Computed values

Zr<sub>6</sub>TaIn<sub>3</sub>C<sub>6</sub>Bi<sub>2</sub> (P-3m1) was studied in r2SCAN+rVV10, where its net spin moment equals 0.00 μB per atom.
Sr<sub>2</sub>Bi<sub>2</sub>O<sub>4</sub>Se (I4/mmm) was studied in r2SCAN+rVV10, where its net spin moment equals 0.00 μB per atom.
Within DFT-r2SCAN, Pd<sub>7</sub>Au (Fm-3m) is found to have a net spin moment of 0.28 μB per atom.
SmNi4Sb2 (I4/mcm) was studied in DFT-r2SCAN (remark: 4f moments left out), where its net spin moment equals 0.00 μB per atom.
CsPa<sub>3</sub>O<sub>2</sub>N<sub>4</sub> (C2/c) was studied in r2SCAN+rVV10, where its net spin moment equals 0.00 μB per atom.
LiAgF<sub>4</sub> (I4/mcm) was studied in r2SCAN+rVV10, where its net spin moment equals 0.00 μB per atom.
Within DFT-r2SCAN, CaMgS<sub>2</sub> (Pmmn) is found to have a net spin moment of 0.00 μB per atom.
Within DFT-r2SCAN, Ti<sub>9</sub>Pb<sub>2</sub>C<sub>6</sub> (P-31m) is found to have a net spin moment of 0.00 μB per atom.
RuTaO<sub>5</sub> (P2<sub>1</sub>/c) was studied in DFT-r2SCAN, where its net spin moment equals 0.00 μB per atom.
Within DFT-r2SCAN, ordered BaTa<sub>0.5</sub>Nb<sub>0.5</sub>CN (Pmma) is found to have a net spin moment of 0.00 μB per atom.
Sc<sub>4</sub>C<sub>2</sub>SbHF (R3m) was studied in DFT-r2SCAN, where its net spin moment equals 0.00 μB per atom.
Within DFT-HSE06, DyAuS2 (R-3m) (remark: 4f moments left out) is found to have a net spin moment of 0.00 μB per atom.